Calculated properties

Nb3WO8 (P2/m), -3% uniaxial strain along [010] by PET-MAD-S 1.6 (machine-learned potential) → cell volume per atom 11.4 A^3/atom
Ti₃Co₂NiSi₃ (Amm2), +0.75% (001) biaxial strain by SevenNet-l3i5 (machine-learned potential) → strain energy Es 1.181 meV per atom, average in-plane stress (tensile positive) 1.920 GPa